First-principles data

Formula; Symmetry; Case; Functional; Remark; Result
α-cristobalite SiO2(101) with 2.4 OSiMe3 and 2.4 OH per nm²; -; "surface C atom (bonded to 3 H, and to B of the adsorbate; 1.1 Å below the adsorbate-free surface's top heavy atom) beside reacted BCl3 (split into CH3BCl2 (with CH3 from the slab, with no bond to the surface) and Cl (on Si)), coverage 0.61 per nm²"; r2SCAN+rVV10; "one of several forms of this termination; other products may be lower"; "distance from C to its nearest bonded H neighbour 1.09 Å; longest C–H bond 1.10 Å; substrate–adsorbate bond distance d(C–B) 1.55 Å"
amorphous InGaZnO₄ (a-InGaZnO₄); -; "O atom (bonded to 3 In; 3.15 Å from the defect) at an O vacancy holding one H (charge +1; as H on metal; the missing O was bonded to 3 In and 1 Zn; nearest metals Zn at 2.1 Å, In at 2.1 Å, In at 2.6 Å, In at 2.8 Å and Ga at 3.0 Å)"; LAK on r2SCAN geometries; "such values missed their lab check; a learned potential made the glass; the structure isn't a minimum in HSE06"; electric quadrupole coupling constant C_Q of the O-17 nucleus 5.21 MHz
B1 MgO with 1 substitutional Sr on the Mg sublattice per 16-formula-unit supercell; -; stress-free; HSE06 on r2SCAN+rVV10 geometries; not checked against measurements; energy relative to 0.937 rock-salt MgO + 0.063 rock-salt SrO 157.7 meV per formula unit
isolated neutral F–Ni atom pair; -; lowest electronic state found, head-on collision, by centre-of-mass energy; scalar-relativistic r2SCAN; not checked against measurements; "classical turning point at 1 eV 1.288 Å; classical turning point at 3 eV 1.243 Å; classical turning point at 10 eV 1.140 Å; classical turning point at 30 eV 0.988 Å; classical turning point at 100 eV 0.771 Å; classical turning point at 300 eV 0.572 Å"
amorphous Al₂O₃ surface with 7.2 OH groups per nm² after bis(ethylcyclopentadienyl)ruthenium reacts with O-H* to form O-Ru(EtCp)* and release ethylcyclopentadiene; -; reaction Ru(EtCp)* + H2 → RuH(EtCp)* + H* (with that H on an atom that held the fragment), 1.11 nm² cell; ωB97M-V//r2SCAN+rVV10; "not checked against measurements; one patch of a glass that a learned potential made; the adsorbed molecule has a nearly broken bond; the slab has a lower form"; activation barrier from the adsorbed state 1.03 eV
beta-Si₃N₄; -; (C_N–Vac_N) defect complex, charge 0, on the N site with 3 Si at 1.73 Å and the N site with 3 Si at 1.73 to 1.74 Å, atom: N with 3 Si at 1.70 to 1.75 Å, 2.9 Å from the defect; DFT (r2SCAN); -; "ground-state partial charge on nitrogen from Bader analysis -2.32 e; change in N Bader charge relative to the perfect crystal -0.01 e"
a-InGaO (In:Ga = 1:1); -; "O atom (neighbours Ga at 1.87 Å (which has 4 O), In at 2.15 Å (6 O), In at 2.19 Å (6 O); 3.26 Å from the defect) at an O vacancy (charge +2; the missing O was bonded to 1 In and 2 Ga; nearest metals Ga at 1.8 Å, In at 2.3 Å, Ga at 2.7 Å, Ga at 2.8 Å and In at 3.2 Å)"; r2SCAN ΔSCF; "not checked against measurements; a learned potential made the glass; includes a lasting rearrangement of the glass; without the cell's charged background, about 0.2 eV higher per unit of positive charge"; O 1s chemical shift in binding energy, referenced to the average of all O sites in the defect-free film -0.83 eV
single K atom on suspended h-BN monolayer with a tetravacancy centred on one N whose 6 edge atoms are each terminated by one H; -; where it lands; r2SCAN+rVV10; -; "net Bader charge of K 0.22 e; site-projected moment of K (Hirshfeld scheme) 0.68 μB; net spin moment 1 μB; shortest K-N distance 3.21 Å; shortest K-B distance 3.39 Å"
gas-phase ion-pair formation e⁻ + SiBr(OMe)2 → Si(OMe)2⁺ + Br⁻ + e⁻; -; -; CCSD(T)//ωB97X-D3(BJ); not checked against measurements; thermochemical threshold at 0 K 7.31 eV
hydroxylated hexagonal La₂O₃(0001) surface with 10.0 OH/nm²; -; "reaction O-H* + O-Hf(NMe2)3* → (O)2Hf(NMe2)2* + HNMe2 (later ligand exchange; following O-H* + Hf(NMe2)4 → O-Hf(NMe2)3* + HNMe2; the grafted Hf is bonded to one O and two OH of the surface), 1.20 nm² cell"; HSE06-D3(BJ)//r2SCAN+rVV10; not checked against measurements; "reaction energy to the separated products 0.25 eV; reaction energy to the adsorbed products, before desorption -0.43 eV; product desorption energy 0.68 eV"
gaseous bis(tert-butylimido)bis(dimethylamido)tungsten (W(NtBu)2(NMe2)2); -; "C atom (bonded to 3 H and N; one of 4 alike), isolated molecule"; r2SCAN+rVV10; -; "distance from C to its nearest bonded H neighbour 1.09 Å; longest C–H bond 1.10 Å; C-N bond distance 1.45 Å"
gas-phase ion-pair dissociation e⁻ + SnCl₂(OH) → SnCl(OH)⁺ + Cl⁻ + e⁻; -; -; B2GP-PLYP-D3(BJ)//ωB97X-D3(BJ); not checked against measurements; thermochemical threshold at 0 K 7.96 eV
gaseous WO; -; name: tungsten monoxide; ωB97M-V//ωB97X-D3(BJ); a ground state's spin is unsure; "positive-ion energy change on relaxing from the neutral's geometry -0.02 eV; energy of the optimised anion relative to the vertically formed anion -0.08 eV"
Si; -; Vac_Si, charge +1, spin 1/2, about D2d symmetry, nucleus: Si with 4 Si at 2.35 to 2.39 Å, 3.9 Å from the atom with the most spin, mean of 8 alike; DD-PBE0 on HSE06 geometries; "the ground state is unsure; may not be the lowest state of this charge; not fully relaxed; not the lowest state that a search found"; net spin within the atom's Voronoi cell 0.014 electrons
2H-MoSe₂; P6₃/mmc; Ga_Mo, with the pure elements as reservoirs; r2SCAN+rVV10 with HSE06 band edges; not checked against measurements; "formation energy for EF in the middle of the band gap 3.74 eV; equilibrium charge state for a mid-gap Fermi level -1 e"
reaction [Cu(H₂O)₄]⁺ + C₃H₆NO₂⁻ ⇌ [Cu(C₃H₆NO₂)(H₂O)] + 3 H₂O in aqueous solution; -; ligand, in any protonation state: L-alaninate; PBE0-D3(BJ)/SMD//B3LYP-D4 with 12 explicit outer waters; "the same calculation in ωB97M-V/SMD missed its lab check; the method's mean absolute error on like measurements is 2.2 log units"; log K for binding at 25 °C 8.3